Simulation summary

intermetallic NbCo2Cu in No. 225, -0.75% biaxial strain in the (001) plane / r²SCAN / atomic volume: 12.2 Å³/atom